{"compound": "Ti2AlC MAX phase", "space_group": "P63/mmc", "method": "GGA-PBEsol", "density of states within about 0.4 eV of the Fermi energy [states/eV per atom]": 0.395}
{"compound": "tetragonal Co₁₂W₂Ta", "space_group": "I4/m, tetragonal", "method": "r²SCAN", "remark": "doubtful: it includes the strain energy of another functional's geometry", "mixing energy relative to TaCo₄ and WCo₄ in the I4/m structure [meV per atom]": -2.436}